Ni3Si3Ti2Zr [P3m1], biaxially strained by -1.5% in the (0001) plane
functional: GW (G0W0 from r²SCAN)
calculated band gap: 1.3 eV

AgCsF6Se [P312]
functional: PBEsol
calculated band gap: 3.8 eV

KY2NbO6 [C2/m]
functional: r2SCAN
calculated band gap: 4.2 eV

ordered Al0.25Sc0.25In0.5N [Cmmm]
functional: HSE06
calculated band gap: 2.2 eV

RhGaS [Pmn21], -1% uniaxial strain along [010]
functional: HSE06
calculated band gap: 0.8 eV

Ga3NP2 [Imm2], biaxially strained by +0.8% in the (001) plane
functional: HSE06
calculated band gap: 1.2 eV

titanium trisulfide (TiS3) [Cmcm]
functional: MGGAC
calculated band gap: 0.6 eV
measured: TiS3 (P21/m): band gap 1.3 eV

wurtz-stannite AgCd2GaS4
functional: HISS
calculated band gap: 2.8 eV
measured: optical gap 2.15 eV (orthorhombic, 300 K)

SnGeSi [P3m1], +2% biaxial strain in the (0001) plane
functional: PBEsol
calculated band gap: 0.0 eV

tetragonal zircon BiVO4 [I41/amd], +3% uniaxial strain along [001]
functional: HSE06
calculated band gap: 3.7 eV

antiperovskite CSc3Sn
functional: r2SCAN
calculated band gap: 0.0 eV

indium nitride (InN) [P-6m2]
functional: WC
calculated band gap: 0.0 eV
measured: InN (phase not stated): band gap 0.7 eV (typical value)